DFT results

According to LDA, hexagonal GaTe (P63/mmc) has a density of states N(E) averaged over approximately E<sub>F</sub> ± 0.4 eV of 0.042 states/eV per atom.

At the optB88-vdW level, Fe substituting for Co in LaRh<sub>2</sub>CoB (P2/m) (1 out of 6) shows a density of states N(E) averaged over approximately E<sub>F</sub> ± 0.4 eV of 0.648 states/eV per atom, a spin polarization ratio near the Fermi energy of -49.06 %, a cell spin magnetic moment of 5.416 μB and a largest atomic spin magnetic moment of 2.032 μB.

At the LDA level, Ge substituting for Si (4-fold site) in Ca<sub>2</sub>Ni<sub>4</sub>AlSi<sub>3</sub> (C222) (1 out of 9) shows a density of states N(E) averaged over approximately E<sub>F</sub> ± 0.4 eV of 0.623 states/eV per atom.

At the r2SCAN level, Ba3Sr3SnPb2Ge3 (C2) shows a density of states N(E) averaged over approximately E<sub>F</sub> ± 0.4 eV of 0.369 states/eV per atom and a mixing enthalpy with respect to Amm2 BaSrSnGe and Amm2 BaSrPbGe of 0.155 meV atom⁻¹.

According to vdW-DF-cx, a neutral interstitial H atom in Be<sub>12</sub>Pd (I4/mmm) (supercell of 52 atoms) has a density of states N(E) averaged over approximately E<sub>F</sub> ± 0.4 eV of 0.154 states/eV per atom.

At the rev-vdW-DF2 level, NaCl-type indium arsenide (remark: doubtful) shows a density of states N(E) averaged over approximately E<sub>F</sub> ± 0.4 eV of 0.564 states/eV per atom.

According to PBEsol, Ta substituting for U (18-fold site) in UCo<sub>4</sub>B (P6/mmm) (1 out of 6) (remark: doubtful) has a density of states N(E) averaged over approximately E<sub>F</sub> ± 0.4 eV of 1.177 states/eV per atom, a spin polarization ratio near the Fermi energy of -27.18 %, a cell spin magnetic moment of 5.315 μB and a largest atomic spin magnetic moment of 0.990 μB.

At the r2SCAN+SOC level, W<sub>3</sub>SnS<sub>7</sub>Se (P3m1) shows a density of states N(E) averaged over approximately E<sub>F</sub> ± 0.4 eV of 0.049 states/eV per atom.

According to HSE06, a neutral vacancy on the Ti sublattice (site 1 of 4) in Ti<sub>5</sub>Mo<sub>3</sub>C<sub>2</sub>N<sub>2</sub> (C2) (supercell of 36 atoms) has a density of states N(E) averaged over approximately E<sub>F</sub> ± 0.4 eV of 0.359 states/eV per atom.

According to HSE06, MnCo<sub>2</sub>Al<sub>4</sub> (R-3m) has a density of states N(E) averaged over approximately E<sub>F</sub> ± 0.4 eV of 0.279 states/eV per atom and a largest atomic spin magnetic moment of 3.796 μB.

At the r2SCAN+SOC level, a neutral Ge antisite on the Sc site in Sc<sub>2</sub>HfPd<sub>3</sub>Ge<sub>3</sub> (Amm2) (supercell of 36 atoms) shows a density of states N(E) averaged over approximately E<sub>F</sub> ± 0.4 eV of 0.466 states/eV per atom.

At the PBEsol level, NbZn2Ga (P4/mmm) shows a density of states N(E) averaged over approximately E<sub>F</sub> ± 0.4 eV of 0.230 states/eV per atom.

According to r2SCAN+SOC, Sc<sub>3</sub>Co<sub>2</sub>Si<sub>3</sub> (Cmcm) has a density of states N(E) averaged over approximately E<sub>F</sub> ± 0.4 eV of 0.611 states/eV per atom.

At the vdW-DF2 level, MnPdTe (R3m) shows a density of states N(E) averaged over approximately E<sub>F</sub> ± 0.4 eV of 0.461 states/eV per atom and a largest atomic spin magnetic moment of 3.983 μB.

According to HSE06, TaFePd<sub>14</sub> (P4/mmm) has a density of states N(E) averaged over approximately E<sub>F</sub> ± 0.4 eV of 0.520 states/eV per atom, a spin polarization ratio near the Fermi energy of -30.77 % and a largest atomic spin magnetic moment of 3.861 μB.

According to HSE06, Si substituting for Al in Ti<sub>2</sub>AlN MAX phase (Si doping level: 12.5%) has a density of states N(E) averaged over approximately E<sub>F</sub> ± 0.4 eV of 0.330 states/eV per atom.

At the r2SCAN level, a neutral Ag antisite on the Co site in Mo<sub>6</sub>CoAg (Pm-3) (supercell of 32 atoms) shows a density of states N(E) averaged over approximately E<sub>F</sub> ± 0.4 eV of 0.830 states/eV per atom and a spin polarization ratio near the Fermi energy of -13.30 %.

According to r2SCAN+rVV10, Mg<sub>6</sub>YSc<sub>3</sub>Co<sub>4</sub> (Cm) has a density of states N(E) averaged over approximately E<sub>F</sub> ± 0.4 eV of 0.716 states/eV per atom and a mixing enthalpy with respect to Cmmm Mg<sub>3</sub>Y<sub>2</sub>Co<sub>2</sub> and Cmmm Mg<sub>3</sub>Sc<sub>2</sub>Co<sub>2</sub> of 11.62 meV atom⁻¹.

At the optB88-vdW level, a neutral Mo-on-Se antisite (site 8 of 8) in TaWMo2Se8 (Cm) (24-atom cell) shows a density of states N(E) averaged over approximately E<sub>F</sub> ± 0.4 eV of 0.133 states/eV per atom.

According to r2SCAN+SOC, Ca<sub>2</sub>NiAgC (P4/mmm) has a density of states N(E) averaged over approximately E<sub>F</sub> ± 0.4 eV of 0.357 states/eV per atom.

At the OFR2 level, Ti<sub>6</sub>Ga<sub>2</sub>C (P4/mmm) shows a density of states N(E) averaged over approximately E<sub>F</sub> ± 0.4 eV of 1.000 states/eV per atom.

According to r2SCAN+rVV10, a neutral vacancy on the Pd sublattice (site 1 of 5) in MnPd<sub>14</sub>Ag (P4/mmm) (supercell of 32 atoms) has a density of states N(E) averaged over approximately E<sub>F</sub> ± 0.4 eV of 1.122 states/eV per atom, a spin polarization ratio near the Fermi energy of -16.35 %, a cell spin magnetic moment of 16.48 μB and a largest atomic spin magnetic moment of 4.306 μB.

At the optB88-vdW level, ZrNb<sub>3</sub>CN<sub>3</sub> (P3m1) shows a density of states N(E) averaged over approximately E<sub>F</sub> ± 0.4 eV of 0.385 states/eV per atom.

According to HSE06, Ta substituting for Zr in ZrZn<sub>3</sub> (Pm-3m) (1 out of 8) has a density of states N(E) averaged over approximately E<sub>F</sub> ± 0.4 eV of 0.504 states/eV per atom.